hydroxylated monoclinic HfO2(-111), with 2.3 terminal OH and 2.3 bridging OH per nm², surface Hf atom (bonded to 6 O, and to N of the adsorbate; 1.8 Å below the adsorbate-free surface's top heavy atom) beside the adsorbed product of the step O-Zr(C5H5)(NMe2)2* + H2O → O-Zr(C5H5)(NMe2)(OH)* + HNMe2 (earlier: ZrCp(NMe2)3 binds at O-H and loses NMe2 as HNMe2), coverage 0.76 per nm² by r2SCAN on r2SCAN+rVV10 geometries (remark: the product may have lower forms) -> net Bader charge of the hafnium atom in the ground state 2.64 e, final-state Bader charge of Hf, including the core-hole charge 2.76 e